Calculated properties

1. WBi3 (P2/m): r²SCAN+rVV10 theoretical density 11.37 g/cc, E<sub>compound</sub> − E<sub>competing</sub> phases 61 meV atom⁻¹, cohesion energy 3.95 eV per atom, DOS at E<sub>F</sub> 0.30 per eV per atom
2. O<sub>6</sub>SiSnZr (Pmna): r²SCAN+rVV10 average volume per atom 11 Å^3/atom
3. Mg<sub>2</sub>NiP<sub>2</sub> (Pnma): r²SCAN+rVV10 ΔH<sub>f</sub> -0.5 eV per atom
4. BeCu<sub>2</sub>O<sub>3</sub> (P-4m2): DFT-HSE06 HSE06-calculated average altermagnetic (AM) splitting of opposite-spin bands 0.272 eV
5. BW<sub>6</sub> (C2/m): DFT-r2SCAN theoretical density 18.34 g/cc, E<sub>compound</sub> − E<sub>competing</sub> phases 38 meV atom⁻¹, cohesion energy 7.79 eV per atom, DOS at E<sub>F</sub> 0.40 per eV per atom
6. BaY2TiO6 (P21): DFT-r2SCAN average volume per atom 13 Å^3/atom
7. (10-10) wurtzite MgSe surface (P6<sub>3</sub>mc): DFT-r2SCAN E<sub>vac</sub> − E<sub>VBM</sub> 6.4 eV
8. Pt<sub>3</sub>Sc<sub>3</sub>Si<sub>2</sub> (Cmcm): DFT-r2SCAN average volume per atom 17 Å^3/atom
9. Ga<sub>7</sub>Ge<sub>2</sub> (C2/m): DFT-r2SCAN average volume per atom 20 Å^3/atom
10. AlBiGe (Cc): r²SCAN+rVV10 ΔH<sub>f</sub> 0.1 eV per atom
11. Fe5B2S (I4/mcm), (001) surface: DFT-r2SCAN E<sub>vac</sub> − E<sub>F</sub> 4.6 eV
12. Al<sub>2</sub>MoSe<sub>4</sub> (P1): r²SCAN+rVV10 calculated bandgap energy 1.1 eV
13. Pb<sub>3</sub>Se<sub>4</sub> (C2): r²SCAN+rVV10 average volume per atom 29 Å^3/atom
14. Ca<sub>2</sub>Gd<sub>2</sub>O<sub>5</sub> (Cmcm): DFT-r2SCAN average volume per atom 15 Å^3/atom
15. GaW (C2/m): DFT-r2SCAN ΔH<sub>f</sub> 0.0 eV per atom
16. AuBiCd<sub>2</sub>S<sub>4</sub> (Cmmm): DFT-r2SCAN modulus of rigidity (G) 19 GPa, Young's modulus E 52 GPa
17. C<sub>2</sub>MnO<sub>6</sub>Sr (P2<sub>1</sub>/m): r²SCAN+U theoretical density 3.79 g/cc, E<sub>compound</sub> − E<sub>competing</sub> phases 45 meV atom⁻¹
18. Sr2AlIrS5 (P21/c): DFT-r2SCAN net magnetic moment μ 0.0 μ_B/atom
19. Mo3Al4B2 (Cmcm): DFT-r2SCAN largest atomic magnetic moment 0.54 μ_B, saturation magnetization 0.00 T, unsigned degree of spin polarisation at E<sub>F</sub> 0.00 %, energetic preference for ferromagnetism over the lowest-lying alternative ordering -20 meV per magnetic atom
20. CsSe<sub>3</sub>V<sub>3</sub> (P2<sub>1</sub>/m): r²SCAN+rVV10 average volume per atom 25 Å^3/atom
21. MnO<sub>5</sub>ScTh (P-1): r²SCAN+U ΔH<sub>f</sub> -3.4 eV per atom
22. Sr2Nb2O5 (P21): DFT-r2SCAN net magnetic moment μ 0.0 μ_B/atom
23. Co<sub>2</sub>MoPt (I-4m2): DFT-r2SCAN ΔH<sub>f</sub> -0.1 eV per atom
24. GeOS<sub>4</sub>V<sub>3</sub> (C2/m): r²SCAN+rVV10 net magnetic moment μ 0.0 μ_B/atom